First-principles data

At the r2SCAN level, ordered Sr₀.₅Ca₀.₅Tl₇ in P4mm, No. 99 shows a density ρ of 10.50 g cm⁻³, a formation energy with respect to competing phases of 18 meV/atom, an atomisation energy per atom of 2.20 eV per atom and an electronic density of states at the Fermi level N(EF) of 0.47 per eV per atom.

According to HSE06, Zn₂PdBr₆ in C2, No. 5 has a theoretical smallest direct gap of 2.61 eV.

At the r2SCAN level, tetragonal NaTaO3 in P4/mbm shows a high-frequency dielectric constant of 4.73, a minimum optical vibrational frequency of -28 cm⁻¹ and a highest zone-centre vibrational frequency including the LO shift of 921 cm⁻¹.

At the r2SCAN level, YMn₂H₆ in F4̄3m, No. 216 shows a magnetization M of 0.0 Bohr magnetons per atom.